compound & symmetry & case & method & remark & result \\
\hline
CIN & Pmmn, orthorhombic & - & r²SCAN+D3(BJ) & - & electron effective mass 1.14 m0 \\
AgSi$_2$AsP$_2$ & Cc, monoclinic & - & DFT-PBEsol & - & formation energy per atom -0.08 eV atom⁻¹ \\
LiNiGa$_6$ & P4/mmm, tetragonal & - & DFT (r2SCAN) & without LO-TO splitting & top zone-centre optical mode 262 cm-1 \\
In2GaSe2S & P3m1 & at 1.5 GPa & HSE06+D3 & - & theoretical VBM–CBM gap 1.40 eV \\
MgIn$_2$SnO$_6$ & P$\bar{3}$m1, trigonal & on the lattice of MgGa2SnO6 & evGW0@r²SCAN & - & strong-absorption edge at α = 10 × 10⁴ cm⁻¹ 4.161 eV; R(589 nm) 10.83 %; refractive index at 589 nm 1.981; extinction coefficient at 589 nm 0.000; refractive index at 193 nm 1.969; extinction coefficient at 193 nm 0.457 \\
CFN & Pmmn, orthorhombic & - & HSE06+D3 & - & V/N 18.0 A^3/atom \\
BaVCoP$_2$ & I$\bar{4}$m2, tetragonal & - & DFT-PBEsol & - & electronic density of states near the Fermi level (within about 0.2 eV) 0.878 states/eV per atom; spin polarization near E$_F$ 31.75 %; maximum spin magnetic moment on a single atom 0.403 Bohr magnetons \\
Ba2PdAg3Ga4 & P-4m2 & - & DFT-PBEsol & without LO-TO splitting & top zone-centre optical mode 192 cm-1 \\